Relaxed structures from a DFT study of NH2 adsorbed on Mo(321) precovered with 2.4 (Cp) per nm²

They can include metastable forms and reference structures, such as a clean host or a free molecule. Learned potentials proposed many of the starting structures, and made any amorphous part.

A slab (C20H22Mo99N), relaxed in rev-vdW-DF2 with the first 45 atoms held:
142
Lattice="13.6343 0 0 -5.9991 12.2436 0 0 0 25" pbc="T T F"
Mo 0 0 6
Mo 2.363 1.36 6
Mo 4.727 2.721 6
Mo 7.09 4.081 6
Mo 9.453 5.442 6
Mo -1.818 6.802 6
Mo 0.545 8.162 6
Mo 2.909 9.523 6
Mo 5.272 10.883 6
Mo 9.271 0.291 6.841
Mo 11.635 1.652 6.841
Mo 0.364 3.012 6.841
Mo 2.727 4.373 6.841
Mo 5.09 5.733 6.841
Mo 7.453 7.093 6.841
Mo -3.818 8.454 6.841
Mo -1.454 9.814 6.841
Mo 0.909 11.175 6.841
Mo 4.908 0.583 7.683
Mo 7.272 1.943 7.683
Mo 9.635 3.304 7.683
Mo -1.636 4.664 7.683
Mo 0.727 6.025 7.683
Mo 3.09 7.385 7.683
Mo 5.454 8.745 7.683
Mo 7.817 10.106 7.683
Mo -3.454 11.466 7.683
Mo 0.545 0.875 8.525
Mo 2.909 2.235 8.525
Mo 5.272 3.595 8.525
Mo 7.635 4.956 8.525
Mo 9.998 6.316 8.525
Mo -1.272 7.677 8.525
Mo 1.091 9.037 8.525
Mo 3.454 10.397 8.525
Mo 5.817 11.758 8.525
Mo 9.817 1.166 9.366
Mo 12.18 2.526 9.366
Mo 0.909 3.887 9.366
Mo 3.272 5.247 9.366
Mo 5.636 6.608 9.366
Mo 7.999 7.968 9.366
Mo -3.272 9.328 9.366
Mo -0.909 10.689 9.366
Mo 1.454 12.049 9.366
Mo 3.08 0.115 10.242
Mo 5.441 1.459 10.226
Mo 7.809 2.839 10.2
Mo 10.185 4.2 10.208
Mo -1.088 5.559 10.22
Mo 1.267 6.912 10.245
Mo 3.628 8.265 10.229
Mo 5.998 9.648 10.206
Mo -5.277 11.008 10.21
Mo 5.85 4.484 11.027
Mo 12.383 0.423 11.08
Mo 1.113 1.782 11.066
Mo 3.468 3.127 11.073
Mo 8.211 5.861 11.064
Mo -3.069 7.216 11.08
Mo -0.699 8.568 11.062
Mo 1.639 9.921 11.051
Mo 4.022 11.289 11.058
Mo 10.337 2.053 11.835
Mo 1.446 4.781 11.845
Mo 7.994 0.683 11.851
Mo -0.919 3.435 11.911
Mo 3.841 6.113 11.867
Mo 6.185 7.487 11.861
Mo 8.521 8.89 11.876
Mo -2.735 10.204 11.856
Mo -0.36 11.577 11.866
Mo 6.041 2.357 12.741
Mo 8.395 3.681 12.729
Mo 4.215 9.14 12.721
Mo 3.679 0.973 12.835
Mo 10.738 5.035 12.787
Mo 6.534 10.521 12.768
Mo -0.499 6.392 12.904
Mo 1.895 7.79 12.856
Mo -4.692 11.855 12.852
Mo -2.645 8.062 13.438
Mo 12.782 1.327 13.459
Mo 1.586 2.613 13.487
Mo 4.006 3.978 13.452
Mo 6.357 5.403 13.534
Mo -0.242 9.406 13.472
Mo 2.186 10.865 13.51
Mo 8.686 6.709 13.571
Mo 4.504 12.171 13.57
Mo 6.261 0.109 14.292
Mo 8.572 1.616 14.267
Mo 10.9 3.014 14.33
Mo 2.15 5.461 14.274
Mo 4.472 6.91 14.324
Mo 6.734 8.432 14.286
Mo -4.591 9.786 14.298
Mo -2.087 10.937 14.315
Mo -0.383 4.303 14.409
C 2.254 0.941 14.916
C 0.479 7.763 14.899
C -4.634 11.974 15.235
H 1.743 1.908 15.336
C -0.336 6.527 15.305
H -0.042 8.709 15.337
C 1.843 7.569 15.457
C 3.551 0.697 15.602
C 7.529 5.744 15.608
H 2.518 8.413 15.626
C 3.344 11.193 15.596
H -5.615 12.235 15.67
H 4.257 1.511 15.788
C 6.043 5.834 15.819
H -1.294 6.777 15.796
C 1.857 11.255 15.795
H 8.053 4.827 15.884
H 3.893 10.289 15.871
C 9.886 0.265 15.96
N -1.799 3.853 16.034
C 8.092 7.054 15.959
C -3.745 11.039 16.036
C 0.637 5.65 16.064
C 7.556 0.429 16.196
H 9.135 7.197 16.25
C 5.766 7.254 16.231
H 10.922 0.409 16.275
C 1.884 6.38 16.263
H 1.384 10.427 16.334
C 8.821 1.127 16.415
H 5.562 5.007 16.351
C 7.048 7.935 16.425
C -2.51 11.737 16.364
H -2.247 4.664 16.474
H 6.69 0.68 16.826
H -1.47 3.224 16.775
H 0.317 4.96 16.848
H -4.159 10.318 16.759
H 4.926 7.506 16.893
H 8.954 1.982 17.079
H 2.594 6.193 17.07
H 7.201 8.777 17.1
H -1.822 11.456 17.162

A slab (C20H22Mo99N), relaxed in rev-vdW-DF2 with the first 45 atoms held:
142
Lattice="13.6343 0 0 -5.9991 12.2436 0 0 0 25" pbc="T T F"
Mo 0 0 6
Mo 2.363 1.36 6
Mo 4.727 2.721 6
Mo 7.09 4.081 6
Mo 9.453 5.442 6
Mo -1.818 6.802 6
Mo 0.545 8.162 6
Mo 2.909 9.523 6
Mo 5.272 10.883 6
Mo 9.271 0.291 6.841
Mo 11.635 1.652 6.841
Mo 0.364 3.012 6.841
Mo 2.727 4.373 6.841
Mo 5.09 5.733 6.841
Mo 7.453 7.093 6.841
Mo -3.818 8.454 6.841
Mo -1.454 9.814 6.841
Mo 0.909 11.175 6.841
Mo 4.908 0.583 7.683
Mo 7.272 1.943 7.683
Mo 9.635 3.304 7.683
Mo -1.636 4.664 7.683
Mo 0.727 6.025 7.683
Mo 3.09 7.385 7.683
Mo 5.454 8.745 7.683
Mo 7.817 10.106 7.683
Mo -3.454 11.466 7.683
Mo 0.545 0.875 8.525
Mo 2.909 2.235 8.525
Mo 5.272 3.595 8.525
Mo 7.635 4.956 8.525
Mo 9.998 6.316 8.525
Mo -1.272 7.677 8.525
Mo 1.091 9.037 8.525
Mo 3.454 10.397 8.525
Mo 5.817 11.758 8.525
Mo 9.817 1.166 9.366
Mo 12.18 2.526 9.366
Mo 0.909 3.887 9.366
Mo 3.272 5.247 9.366
Mo 5.636 6.608 9.366
Mo 7.999 7.968 9.366
Mo -3.272 9.328 9.366
Mo -0.909 10.689 9.366
Mo 1.454 12.049 9.366
Mo 3.091 0.113 10.225
Mo 5.449 1.48 10.213
Mo 7.814 2.839 10.217
Mo 10.178 4.202 10.22
Mo -1.09 5.557 10.221
Mo 1.276 6.917 10.23
Mo 3.641 8.278 10.225
Mo 6 9.642 10.231
Mo -5.265 10.999 10.225
Mo -0.702 8.578 11.037
Mo 12.386 0.411 11.06
Mo 1.12 1.785 11.057
Mo 3.483 3.14 11.074
Mo 5.856 4.495 11.065
Mo 8.209 5.874 11.069
Mo -3.053 7.227 11.075
Mo 1.661 9.932 11.059
Mo 4.016 11.298 11.077
Mo 7.972 0.691 11.868
Mo 10.358 2.057 11.872
Mo -0.95 3.401 11.885
Mo 1.438 4.764 11.891
Mo 3.816 6.127 11.89
Mo 6.156 7.486 11.904
Mo 8.542 8.868 11.898
Mo -2.737 10.202 11.928
Mo -0.359 11.575 11.867
Mo 3.666 0.964 12.782
Mo 6.021 2.332 12.779
Mo 8.421 3.691 12.763
Mo 10.732 5.055 12.765
Mo -0.54 6.411 12.761
Mo 1.872 7.734 12.754
Mo 4.179 9.14 12.791
Mo 6.587 10.483 12.755
Mo -4.704 11.857 12.759
Mo 12.882 1.267 13.429
Mo 6.343 5.316 13.444
Mo 4.537 12.181 13.44
Mo 1.582 2.629 13.453
Mo 3.958 3.99 13.453
Mo 8.721 6.75 13.464
Mo -2.584 8.062 13.463
Mo -0.188 9.456 13.507
Mo 2.161 10.762 13.539
Mo 8.573 1.554 14.195
Mo 6.742 8.29 14.196
Mo 6.189 0.217 14.308
Mo -0.356 4.291 14.307
Mo 1.981 5.586 14.277
Mo -2.121 11.072 14.32
Mo 10.892 2.888 14.478
Mo 4.348 6.864 14.484
Mo -4.592 9.772 14.501
C 1.109 9.749 15.516
H 1.667 8.84 15.733
H 0.206 0.025 15.8
C -0.36 9.802 15.789
N 0.664 5.303 15.948
C 1.663 11.071 15.87
C -5.293 11.343 16.076
H 9.008 4.539 16.188
C -3.878 11.179 16.23
H 2.705 11.211 16.172
H -3.184 12.032 16.182
C 9.824 3.837 16.333
H 6.17 5.164 16.302
C 5.412 5.949 16.331
H 0.191 6.145 16.293
C 5.668 7.37 16.299
H -0.812 8.941 16.295
C -0.65 11.189 16.263
C 9.697 2.402 16.394
H 6.679 7.788 16.408
C 7.715 10.118 16.442
C 0.608 11.902 16.409
C 11.197 4.168 16.485
H -2.039 5.179 16.523
C 4.421 8.05 16.547
H 6.638 9.979 16.522
H 8.75 1.86 16.567
C 11.018 1.865 16.607
C 4.018 5.77 16.577
H 4.276 9.126 16.597
H 11.265 0.814 16.736
C 11.935 2.95 16.654
H 3.523 4.811 16.716
C 3.416 7.061 16.701
C -3.639 9.849 16.724
H -0.632 2.86 16.85
H 0.972 4.754 16.758
C 8.742 9.199 16.833
H 2.37 7.248 16.928
H -2.685 9.418 17.009
H -1.436 11.404 16.988
H 6.757 0.487 17.102
H 8.606 8.176 17.175

A slab (C20H22Mo99N), relaxed in rev-vdW-DF2 with the first 45 atoms held:
142
Lattice="13.6343 0 0 -5.9991 12.2436 0 0 0 25" pbc="T T F"
Mo 0 0 6
Mo 2.363 1.36 6
Mo 4.727 2.721 6
Mo 7.09 4.081 6
Mo 9.453 5.442 6
Mo -1.818 6.802 6
Mo 0.545 8.162 6
Mo 2.909 9.523 6
Mo 5.272 10.883 6
Mo 9.271 0.291 6.841
Mo 11.635 1.652 6.841
Mo 0.364 3.012 6.841
Mo 2.727 4.373 6.841
Mo 5.09 5.733 6.841
Mo 7.453 7.093 6.841
Mo -3.818 8.454 6.841
Mo -1.454 9.814 6.841
Mo 0.909 11.175 6.841
Mo 4.908 0.583 7.683
Mo 7.272 1.943 7.683
Mo 9.635 3.304 7.683
Mo -1.636 4.664 7.683
Mo 0.727 6.025 7.683
Mo 3.09 7.385 7.683
Mo 5.454 8.745 7.683
Mo 7.817 10.106 7.683
Mo -3.454 11.466 7.683
Mo 0.545 0.875 8.525
Mo 2.909 2.235 8.525
Mo 5.272 3.595 8.525
Mo 7.635 4.956 8.525
Mo 9.998 6.316 8.525
Mo -1.272 7.677 8.525
Mo 1.091 9.037 8.525
Mo 3.454 10.397 8.525
Mo 5.817 11.758 8.525
Mo 9.817 1.166 9.366
Mo 12.18 2.526 9.366
Mo 0.909 3.887 9.366
Mo 3.272 5.247 9.366
Mo 5.636 6.608 9.366
Mo 7.999 7.968 9.366
Mo -3.272 9.328 9.366
Mo -0.909 10.689 9.366
Mo 1.454 12.049 9.366
Mo 3.086 0.121 10.22
Mo 5.461 1.478 10.227
Mo 7.816 2.833 10.227
Mo 10.171 4.199 10.217
Mo -1.097 5.561 10.216
Mo 1.264 6.921 10.221
Mo 3.638 8.275 10.223
Mo 5.998 9.631 10.223
Mo -5.272 11.004 10.204
Mo 8.206 5.85 11.046
Mo 4.018 11.295 11.032
Mo 12.386 0.406 11.065
Mo 1.107 1.78 11.079
Mo 3.482 3.136 11.059
Mo 5.847 4.508 11.064
Mo -3.068 7.212 11.066
Mo -0.717 8.582 11.08
Mo 1.669 9.937 11.073
Mo 7.99 0.678 11.926
Mo 10.359 2.047 11.869
Mo -0.935 3.408 11.866
Mo 1.446 4.782 11.874
Mo 3.776 6.119 11.873
Mo 6.183 7.481 11.895
Mo 8.544 8.848 11.862
Mo -2.739 10.226 11.867
Mo -0.367 11.582 11.88
Mo 10.743 5.044 12.749
Mo 6.572 10.468 12.738
Mo 3.683 0.973 12.755
Mo 6.028 2.342 12.763
Mo 8.383 3.707 12.774
Mo -0.508 6.414 12.778
Mo 1.829 7.771 12.762
Mo 4.215 9.116 12.766
Mo -4.732 11.869 12.791
Mo 1.625 2.663 13.437
Mo 3.97 3.993 13.431
Mo 2.142 10.765 13.446
Mo 6.307 5.368 13.454
Mo 8.694 6.762 13.549
Mo -0.198 9.472 13.455
Mo 4.54 12.163 13.518
Mo 12.869 1.241 13.567
Mo -2.589 8.055 13.55
Mo -0.342 4.278 14.198
Mo -2.168 11.095 14.193
Mo 8.596 1.511 14.301
Mo 10.915 2.931 14.291
Mo 4.379 7.01 14.298
Mo -4.534 9.761 14.292
Mo 6.788 8.324 14.39
Mo 6.13 0.193 14.485
Mo 1.971 5.604 14.478
C 11.772 0.245 15.557
C 9.908 7.095 15.594
C 10.293 0.299 15.793
H 10.408 6.158 15.85
H 6.327 11.58 15.807
C 12.319 1.567 15.916
H 4.574 2.341 15.937
C 8.439 7.246 15.851
C -3.096 8.386 15.903
N 5.348 7.985 15.952
C 5.189 1.477 16.175
H -0.278 1.707 16.229
C 9.996 1.697 16.241
H 0.137 7.306 16.185
H -2.044 8.48 16.189
C 4.712 0.129 16.334
C 0.925 6.573 16.333
C 8.234 8.675 16.271
H 4.891 8.843 16.279
H 3.843 11.69 16.312
C 6.595 1.479 16.413
C 11.253 2.403 16.422
C 0.742 5.143 16.377
H 7.945 6.434 16.399
C -4.093 9.312 16.402
H -2.35 12.097 16.415
H 7.204 2.384 16.451
H -0.229 4.639 16.541
C 2.308 6.849 16.503
C 2.038 4.555 16.606
H 2.744 7.842 16.561
C 6.989 0.137 16.744
H 2.24 3.494 16.728
C 2.996 5.602 16.67
C -0.162 11.558 16.705
H 5.641 7.445 16.774
H 9.175 1.933 16.924
H 4.058 5.47 16.866
H -0.189 10.493 16.925
H 7.443 8.973 16.962
H 1.984 12.051 17.03
H 11.389 3.249 17.097
H -3.885 10.136 17.086

A slab (C20H22Mo99N), relaxed in rev-vdW-DF2 with the first 45 atoms held:
142
Lattice="13.6343 0 0 -5.9991 12.2436 0 0 0 25" pbc="T T F"
Mo 0 0 6
Mo 2.363 1.36 6
Mo 4.727 2.721 6
Mo 7.09 4.081 6
Mo 9.453 5.442 6
Mo -1.818 6.802 6
Mo 0.545 8.162 6
Mo 2.909 9.523 6
Mo 5.272 10.883 6
Mo 9.271 0.291 6.841
Mo 11.635 1.652 6.841
Mo 0.364 3.012 6.841
Mo 2.727 4.373 6.841
Mo 5.09 5.733 6.841
Mo 7.453 7.093 6.841
Mo -3.818 8.454 6.841
Mo -1.454 9.814 6.841
Mo 0.909 11.175 6.841
Mo 4.908 0.583 7.683
Mo 7.272 1.943 7.683
Mo 9.635 3.304 7.683
Mo -1.636 4.664 7.683
Mo 0.727 6.025 7.683
Mo 3.09 7.385 7.683
Mo 5.454 8.745 7.683
Mo 7.817 10.106 7.683
Mo -3.454 11.466 7.683
Mo 0.545 0.875 8.525
Mo 2.909 2.235 8.525
Mo 5.272 3.595 8.525
Mo 7.635 4.956 8.525
Mo 9.998 6.316 8.525
Mo -1.272 7.677 8.525
Mo 1.091 9.037 8.525
Mo 3.454 10.397 8.525
Mo 5.817 11.758 8.525
Mo 9.817 1.166 9.366
Mo 12.18 2.526 9.366
Mo 0.909 3.887 9.366
Mo 3.272 5.247 9.366
Mo 5.636 6.608 9.366
Mo 7.999 7.968 9.366
Mo -3.272 9.328 9.366
Mo -0.909 10.689 9.366
Mo 1.454 12.049 9.366
Mo 3.088 0.121 10.244
Mo 5.437 1.467 10.233
Mo 7.802 2.837 10.207
Mo 10.172 4.192 10.208
Mo -1.099 5.559 10.21
Mo 1.274 6.915 10.224
Mo 3.647 8.274 10.218
Mo 6.014 9.644 10.213
Mo -5.267 11.005 10.231
Mo 8.214 5.864 11.047
Mo 1.663 9.924 11.03
Mo 12.377 0.41 11.081
Mo 1.116 1.783 11.059
Mo 3.467 3.139 11.085
Mo 5.846 4.504 11.062
Mo -3.08 7.226 11.088
Mo -0.72 8.571 11.078
Mo 4.02 11.284 11.065
Mo 10.328 2.039 11.837
Mo 7.996 0.672 11.855
Mo -0.922 3.416 11.884
Mo 1.439 4.824 11.867
Mo 3.796 6.134 11.903
Mo 6.215 7.5 11.873
Mo 8.543 8.906 11.9
Mo -2.723 10.215 11.873
Mo -0.353 11.551 11.878
Mo 8.379 3.68 12.746
Mo 10.743 4.996 12.72
Mo 1.833 7.801 12.746
Mo 4.24 9.11 12.748
Mo 6.03 2.343 12.763
Mo -0.523 6.389 12.773
Mo 6.546 10.503 12.791
Mo -4.674 11.909 12.839
Mo 3.705 0.984 12.874
Mo 12.772 1.286 13.445
Mo 3.983 4.005 13.447
Mo 6.313 5.336 13.442
Mo 1.563 2.699 13.451
Mo -0.223 9.403 13.467
Mo 2.168 10.824 13.53
Mo 8.696 6.676 13.55
Mo -2.578 8.053 13.583
Mo 4.503 12.12 13.573
Mo 4.431 6.998 14.207
Mo 6.282 0.094 14.322
Mo 8.574 1.599 14.27
Mo 10.911 2.946 14.308
Mo -0.392 4.242 14.291
Mo 6.776 8.368 14.342
Mo -4.556 9.699 14.336
Mo -2.055 10.952 14.303
Mo 1.948 5.605 14.459
C 2.18 1.001 14.84
C -4.674 12.031 15.214
H 1.671 1.964 15.274
C 3.514 0.79 15.461
C 10.211 6.803 15.53
H 0.329 0.027 15.629
H 4.195 1.624 15.648
H -2.428 6.36 15.614
C 3.345 11.164 15.61
C 9.004 6.03 15.701
H 8.946 4.949 15.81
C 1.861 11.248 15.815
C -3.689 8.206 15.892
H 3.88 10.248 15.871
C 9.907 0.225 15.97
N -1.682 3.78 16.001
C 7.931 6.947 15.95
C -3.776 11.172 16.047
H 1.594 8.205 16.055
C 8.457 8.32 16.148
C 7.579 0.429 16.207
C 3.114 6.546 16.209
C 1.806 7.154 16.231
H 10.946 0.356 16.279
H 4.074 7.118 16.334
C -2.523 11.86 16.287
C 8.858 1.111 16.414
H 6.982 6.6 16.369
H 1.379 10.434 16.367
H -2.158 4.534 16.509
C 2.953 5.148 16.538
C 0.859 6.137 16.521
H -0.213 6.285 16.623
H -2.989 8.702 16.57
H -1.323 3.12 16.699
H 3.761 4.433 16.676
C 1.564 4.906 16.716
H 6.725 0.692 16.849
H -4.158 10.519 16.834
H 1.117 3.954 16.991
H 8.124 8.88 17.032
H 9.007 1.962 17.079
H -1.843 11.65 17.113

A slab (C20H20Mo99), relaxed in rev-vdW-DF2 with the first 45 atoms held:
139
Lattice="13.6343 0 0 -5.9991 12.2436 0 0 0 25" pbc="T T F"
Mo 0 0 6
Mo 2.363 1.36 6
Mo 4.727 2.721 6
Mo 7.09 4.081 6
Mo 9.453 5.442 6
Mo -1.818 6.802 6
Mo 0.545 8.162 6
Mo 2.909 9.523 6
Mo 5.272 10.883 6
Mo 9.271 0.291 6.841
Mo 11.635 1.652 6.841
Mo 0.364 3.012 6.841
Mo 2.727 4.373 6.841
Mo 5.09 5.733 6.841
Mo 7.453 7.093 6.841
Mo -3.818 8.454 6.841
Mo -1.454 9.814 6.841
Mo 0.909 11.175 6.841
Mo 4.908 0.583 7.683
Mo 7.272 1.943 7.683
Mo 9.635 3.304 7.683
Mo -1.636 4.664 7.683
Mo 0.727 6.025 7.683
Mo 3.09 7.385 7.683
Mo 5.454 8.745 7.683
Mo 7.817 10.106 7.683
Mo -3.454 11.466 7.683
Mo 0.545 0.875 8.525
Mo 2.909 2.235 8.525
Mo 5.272 3.595 8.525
Mo 7.635 4.956 8.525
Mo 9.998 6.316 8.525
Mo -1.272 7.677 8.525
Mo 1.091 9.037 8.525
Mo 3.454 10.397 8.525
Mo 5.817 11.758 8.525
Mo 9.817 1.166 9.366
Mo 12.18 2.526 9.366
Mo 0.909 3.887 9.366
Mo 3.272 5.247 9.366
Mo 5.636 6.608 9.366
Mo 7.999 7.968 9.366
Mo -3.272 9.328 9.366
Mo -0.909 10.689 9.366
Mo 1.454 12.049 9.366
Mo 3.092 0.109 10.223
Mo 5.456 1.477 10.213
Mo 7.817 2.84 10.219
Mo 10.187 4.199 10.227
Mo -1.089 5.558 10.224
Mo 1.272 6.922 10.223
Mo 3.641 8.28 10.224
Mo 6 9.643 10.232
Mo -5.266 10.997 10.223
Mo -0.708 8.578 11.039
Mo 12.386 0.417 11.062
Mo 1.121 1.782 11.059
Mo 3.487 3.133 11.068
Mo 5.856 4.498 11.064
Mo 8.208 5.874 11.069
Mo -3.056 7.229 11.075
Mo 1.66 9.935 11.059
Mo 4.017 11.298 11.077
Mo 7.987 0.701 11.891
Mo 10.365 2.057 11.879
Mo -0.924 3.419 11.924
Mo 1.455 4.772 11.872
Mo 3.809 6.128 11.883
Mo 6.151 7.485 11.91
Mo 8.535 8.866 11.9
Mo -2.739 10.201 11.928
Mo -0.36 11.576 11.866
Mo 1.863 7.757 12.74
Mo 3.661 0.964 12.783
Mo 6.013 2.339 12.783
Mo 8.416 3.693 12.763
Mo 10.718 5.065 12.766
Mo -0.536 6.43 12.773
Mo 4.173 9.144 12.788
Mo 6.586 10.48 12.759
Mo -4.702 11.85 12.763
Mo 12.889 1.245 13.445
Mo 3.971 3.977 13.446
Mo 6.343 5.315 13.443
Mo 4.542 12.178 13.449
Mo 1.595 2.609 13.464
Mo 8.708 6.752 13.464
Mo -2.588 8.066 13.464
Mo -0.188 9.467 13.511
Mo 2.161 10.763 13.54
Mo 8.57 1.549 14.206
Mo -0.312 4.272 14.234
Mo 1.97 5.566 14.228
Mo 6.719 8.288 14.209
Mo 6.184 0.23 14.299
Mo -2.12 11.067 14.327
Mo 10.881 2.877 14.464
Mo 4.322 6.861 14.46
Mo -4.595 9.754 14.495
C 1.093 9.779 15.517
H 1.637 8.866 15.751
C -0.376 9.848 15.794
H -5.798 12.227 15.807
C 1.662 11.096 15.867
H 10.217 5.365 16.081
C -5.304 11.299 16.082
C 10.524 4.336 16.248
C -3.891 11.126 16.247
H 2.705 11.225 16.169
H -3.196 11.977 16.224
C -1.75 3.859 16.286
C 5.288 5.929 16.349
H -0.824 8.99 16.307
C -0.65 11.239 16.265
H -0.854 4.509 16.409
H 6.069 5.168 16.351
C 5.499 7.356 16.36
C 7.693 10.071 16.422
C 0.616 11.942 16.404
C 9.666 3.222 16.476
H 8.578 3.265 16.547
C 3.885 5.698 16.497
H 6.481 7.814 16.527
C 4.215 7.993 16.522
H 6.613 9.945 16.493
C 11.846 2.447 16.581
H 3.408 4.723 16.605
C 3.231 6.968 16.594
H 4.035 9.063 16.585
C 10.482 2.063 16.685
C -3.665 9.786 16.724
H 12.711 1.813 16.754
H 2.165 7.113 16.773
C 8.712 9.14 16.811
H 10.122 1.064 16.926
H -2.715 9.347 17.009
H -1.431 11.463 16.992
H 6.779 0.529 17.093
H 8.564 8.113 17.133
